Computed values

Crystal	System	Theory	Remark	Result
Si-Si bond cleavage in Si(SiH3)F2-SiH3 (a cluster model of silicon) by H3PO4 in aqueous solution	extra explicit waters: 3, etchant: 1 M, mechanism: associative	ωB97M-V/SMD//B3LYP-D4	this method missed its lab check	largest free energy barrier at 25 °C measured from the reactants or any preceding minimum 96.8 kJ/mol; per-bond log10 TST rate (rate in s⁻¹) for 1 M etchant at T = 25 °C -4.2; log_10 of the second-order transition-state theory rate constant per bond in M⁻¹ s⁻¹ (25 °C, dilute limit) -4.2
aqueous SiH(GeH3)(SiH3)-GeH3 + HF2⁻ reaction (Si–Ge cleavage, SiGe cluster model)	3 extra explicit H2O, [etchant] = 1 M, associative alternative to the lowest pathway found	LC-ωPBE-D3(BJ)/SMD//B3LYP-D4	this method missed its lab check; ωB97M-V's barriers for Ge and SiGe are far above those from measured etch rates	largest free energy barrier at 25 °C measured from the reactants or any preceding minimum 129.2 kJ/mol
the aqueous cleavage of the Si-O bond of Si(OSiH3)2(CH3)-OSiH3 (a cluster model of a low-k organosilicate) by water (helped by HF)	3 further explicit waters, etchant at 1 mol/L, direct path with no adduct	ωB97M-V/SMD//B3LYP-D4	this method missed its lab check	largest free energy barrier at 25 °C measured from the reactants or any preceding minimum 105.0 kJ/mol; per-bond log10 TST rate (rate in s⁻¹) for 1 M etchant at T = 25 °C -5.6; log_10 of the second-order transition-state theory rate constant per bond in M⁻¹ s⁻¹ (25 °C, dilute limit) -5.6
the aqueous cleavage of the Si-O bond of Si(CH3)(OH)2-OSiH3 (a cluster model of a low-k organosilicate) by H2SO4	3 further explicit waters, etchant at 1 mol/L, its parts already together, associative path	PBE0-D3(BJ)/SMD//B3LYP-D4	this method missed its lab check	largest free energy barrier at 25 °C measured from the reactants or any preceding minimum 81.4 kJ/mol; log10 of the reaction rate per bond in 1/s from the Eyring equation at 25 °C with the preassociated etchant complex at 1 M -1.5
Si-Si bond cleavage in Si(SiH3)F2-SiH3 (a cluster model of silicon) by HCl in aqueous solution	associative route in 1 M pre-associated etchant with 3 extra explicit solvent waters, an alternative to the lowest-lying route located	DLPNO-CCSD(T)/CBS//B3LYP-D4 plus ωB97M-V/SMD solvation	this method missed its lab check; rough, as a constrained structure stands in for a saddle	largest free energy barrier at 25 °C measured from the reactants or any preceding minimum 130.0 kJ/mol
the aqueous cleavage of the Si-N bond of Si(NHSiH3)2(OH)-NHSiH3 (a cluster model of silicon nitride) by NH3	3 further explicit waters, etchant at 1 mol/L, an alternative to the lowest path found, associative path	r2SCAN-D4/SMD//B3LYP-D4	this method missed its lab check; ωB97M-V's Si-N barriers are far below those from measured etch rates	largest free energy barrier at 25 °C measured from the reactants or any preceding minimum 95.6 kJ/mol
the aqueous cleavage of the Si-N bond of SiH(OH)2-NHSiH3 (a cluster model of silicon nitride) by HF	3 further explicit waters, etchant at 1 mol/L, an alternative to the lowest path found, associative path	ωB97M-V/SMD//B3LYP-D4	this method missed its lab check; ωB97M-V's Si-N barriers are far below those from measured etch rates	largest free energy barrier at 25 °C measured from the reactants or any preceding minimum 60.3 kJ/mol
aqueous cleavage of the Hf-O bond of Hf(OH)3-OY(OH)2(H2O) (a cluster model of doped or mixed HfO2) by water	model with 3 extra explicit waters, bond hydrolysis in pure water	LC-ωPBE-D3(BJ)/SMD//B3LYP-D4	this method missed its lab check; the metal has fewer neighbors than in many solids, so may react far more easily than its film; the metal may hold too few waters; ωB97M-V's barriers on metals are below measured ones; forms with a further bridge, which can be much lower, were left out	largest free energy barrier at 25 °C measured from the reactants or any preceding minimum 60.9 kJ/mol; log10 of the per-bond transition state theory rate in s⁻¹ at 25 °C in pure H2O 2.1
the aqueous cleavage of the Si-O bond of Si(OH)3-OGa(OH)2(H2O) (a cluster model of a silicate of Ga) by HF with H3O⁺	3 further explicit waters, etchant at 1 mol/L, its parts already together, associative path	ωB97M-V/SMD//B3LYP-D4	this method missed its lab check; the metal has fewer neighbors than in many solids, so may react far more easily than its film; the metal may hold too few waters; forms with a further bridge, which can be much lower, were left out	largest free energy barrier at 25 °C measured from the reactants or any preceding minimum 52.0 kJ/mol; log10 of the reaction rate per bond in 1/s from the Eyring equation at 25 °C with the preassociated etchant complex at 1 M 3.7
HOCl-mediated oxidation of the silicon model compound SiH(SiH3)2–H at the Si–H bond in aqueous solution	extra explicit H2O: 3, etchant: 1 mol/L, mechanism: one-step oxidation	r2SCAN-D4/SMD//B3LYP-D4	this method missed its lab check; B3LYP-D4 and ωB97M-V disagree, so the saddle may be misplaced	largest free energy barrier at 25 °C measured from the reactants or any preceding minimum 85.7 kJ/mol; per-bond log10 TST rate (rate in s⁻¹) for 1 M etchant at T = 25 °C -2.2
aqueous cleavage of the Si-As bond of Si(OH)3-AsH2 (a cluster model of arsenic-doped silicon) by HF	extra explicit waters: 3, etchant: 1 M, mechanism: associative	LC-ωPBE-D3(BJ)/SMD//B3LYP-D4	this method missed its lab check	largest free energy barrier at 25 °C measured from the reactants or any preceding minimum 65.3 kJ/mol; per-bond log10 TST rate (rate in s⁻¹) for 1 M etchant at T = 25 °C 1.4
aqueous cleavage of the Si-N bond of Si(OH)2-NH in the ring Si(OH)2NH(SiH2NH)3 (a cluster model of silicon nitride) by HF with H3O⁺	3 extra explicit H2O, [preassociated etchant] = 1 M, associative mechanism	ωB97M-V/C-PCM//B3LYP-D4	this method missed its lab check; ωB97M-V's Si-N barriers are far below those from measured etch rates	largest free energy barrier at 25 °C measured from the reactants or any preceding minimum 24.8 kJ/mol; log10 of the reaction rate per bond in 1/s from the Eyring equation at 25 °C with the preassociated etchant complex at 1 M 8.4
the aqueous cleavage of the Si-C bond of SiF3-CH2SiH3 (a cluster model of SiC or SiCO) by F⁻	3 further explicit waters, etchant at 1 mol/L, associative path	ωB97M-V/SMD//B3LYP-D4	this method missed its lab check	largest free energy barrier at 25 °C measured from the reactants or any preceding minimum 122.8 kJ/mol; per-bond log10 TST rate (rate in s⁻¹) for 1 M etchant at T = 25 °C -8.7; log_10 of the second-order transition-state theory rate constant per bond in M⁻¹ s⁻¹ (25 °C, dilute limit) -6.6
In-P bond breaking by H2O, with assistance from NH3, in the water-solvated In(OH)2(H2O)-PH2 cluster model of InP	3 additional explicit waters, etchant concentration 1 mol L⁻¹, via initial coordination of the entering ligand to the metal, not the lowest route located	ωB97M-V/C-PCM//B3LYP-D4	this method missed its lab check; the metal has fewer neighbors than in many solids, so may react far more easily than its film; the metal may hold too few waters; ωB97M-V's barriers on metals are below measured ones	largest free energy barrier at 25 °C measured from the reactants or any preceding minimum 107.8 kJ/mol
breaking of the Ge-O bond in a cluster model of GeO2, Ge(OGeH3)(OH)2-OGeH3, on reaction with F⁻ in the aqueous phase	extra explicit waters: 3, etchant: 1 M, mechanism: associative	ωB97M-V/C-PCM//B3LYP-D4	this method missed its lab check	largest free energy barrier at 25 °C measured from the reactants or any preceding minimum 60.8 kJ/mol; per-bond log10 TST rate (rate in s⁻¹) for 1 M etchant at T = 25 °C 2.1
HF-induced splitting of Ga(OH)2(H2O)-PH2 (GaP model cluster) at its Ga–P bond under aqueous conditions	4 additional explicit waters, etchant concentration 1 mol/L, via initial coordination of the entering group to the metal	ωB97M-V/C-PCM//B3LYP-D4	this method missed its lab check; the metal has fewer neighbors than in many solids, so may react far more easily than its film; the metal may hold too few waters; ωB97M-V's barriers on metals are below measured ones	activation free energy at 25 °C (largest rise from the reactants or any earlier minimum, on or off the pathway) 80.2 kJ/mol; per-bond log10 TST rate (rate in s⁻¹) for 1 M etchant at T = 25 °C -1.3